Computed values

[DFT (r2SCAN)] Y8As4PS3 (R-3m): absorption of a small sphere in water (400 to 700 nm) = 9.2 μm²/μm³, absorption of a small sphere in water (700 to 1350 nm) = 22 μm²/μm³
[r²SCAN+rVV10] La6As5Te (C2/m): absorption of a small sphere in water (400 to 700 nm) = 9.7 μm²/μm³, absorption of a small sphere in water (700 to 1350 nm) = 1.9 μm²/μm³
[DFT (r2SCAN)] Ni2Sr2Ge (C2/c): absorption of a small sphere in water (400 to 700 nm) = 24 μm²/μm³, absorption of a small sphere in water (700 to 1350 nm) = 5.0 μm²/μm³
[DFT (r2SCAN)] Ni6B2P (Immm): absorption of a small sphere in water (400 to 700 nm) = 20 μm²/μm³, absorption of a small sphere in water (700 to 1350 nm) = 5.4 μm²/μm³
[DFT (r2SCAN)] MgAgAl3 (P21/m): absorption of a small sphere in water (400 to 700 nm) = 7.1 μm²/μm³, absorption of a small sphere in water (700 to 1350 nm) = 2.2 μm²/μm³
[DFT (r2SCAN)] BiSnLa6 (P4/mmm): absorption of a small sphere in water (400 to 700 nm) = 20 μm²/μm³, absorption of a small sphere in water (700 to 1350 nm) = 5.1 μm²/μm³
[DFT (r2SCAN)] Zr2Si2TeS (P4mm): absorption of a small sphere in water (400 to 700 nm) = 11 μm²/μm³, absorption of a small sphere in water (700 to 1350 nm) = 6.8 μm²/μm³
[DFT (r2SCAN)] Zn9Cu2Mg3 (Immm): absorption of a small sphere in water (400 to 700 nm) = 9.5 μm²/μm³, absorption of a small sphere in water (700 to 1350 nm) = 1.7 μm²/μm³
[DFT (r2SCAN)] La2Mg4NiRu (Amm2): absorption of a small sphere in water (400 to 700 nm) = 16 μm²/μm³, absorption of a small sphere in water (700 to 1350 nm) = 5.0 μm²/μm³
[r²SCAN+rVV10] AuF (Pnma): absorption of a small sphere in water (400 to 700 nm) = 10 μm²/μm³, absorption of a small sphere in water (700 to 1350 nm) = 2.2 μm²/μm³
[DFT (r2SCAN)] ZnSrSi (P63/mmc): absorption of a small sphere in water (400 to 700 nm) = 16 μm²/μm³, absorption of a small sphere in water (700 to 1350 nm) = 2.9 μm²/μm³
[DFT (r2SCAN)] Sn2Mg8Si (C2/m): absorption of a small sphere in water (400 to 700 nm) = 10 μm²/μm³, absorption of a small sphere in water (700 to 1350 nm) = 4.7 μm²/μm³